Calculated properties

When monoclinic InNaCs2Br4 [P2/m, #10] is calculated with r2SCAN+rVV10 shifted to the HSE06 gap, the n_∞ is 1.82, the ε_∞ is 3.31, the index of refraction n for 589 nm light is 1.88, the double refraction at long wavelengths is 0.020, the double refraction for 589 nm light is 0.017 and the Abbe number is 18.